Computed values

Compound	Symmetry	Functional	B0 [GPa]
Ta3S	P4/nmm, no. 129	r2SCAN+D4	97
La5Ni2PtGa2Si3BrF	P3m1	r2SCAN+rVV10	74
PtMg3	P6_3cm, no. 185	DFT-r2SCAN	76
TaZr2Si2	P4/mbm, no. 127	DFT-r2SCAN	165
Ag2PdS	Cmcm, no. 63	DFT-r2SCAN	84
scandium monogermanide	P-62m, no. 189	DFT-r2SCAN	83
Sc2NF	P6_3/mmc, no. 194	DFT-r2SCAN	113
AgPd	R-3m, no. 166	DFT-r2SCAN	140
NbTiN2	P4/mmm, no. 123	DFT-r2SCAN	311
CoFeTa2SiSb	Pmn2_1, no. 31	r2SCAN+rVV10	205
LiZn4AlSi6S6	Cmc21	r2SCAN+rVV10	73
ZrNaSb	P4/nmm, no. 129	DFT-r2SCAN	37
TcAcGe3	Pm-3n, no. 223	DFT-r2SCAN	99
Ni16Si31B	I-43m	DFT-r2SCAN	166
Sn7Zn6Cu2MoAs16	P-4, no. 81	r2SCAN+rVV10	67
RbLiCa2I6	P-1	r2SCAN+rVV10	17